First-principles data

We ran DFT (r2SCAN) on tellurium-site bromine (Br(Te)) (site 1 of 2) in Hf4SnSe8Te2 (P3m1) (1 in 6) (remark: doubtful: it includes the strain energy of another functional's geometry) and found that its substitution energy is -0.79 eV.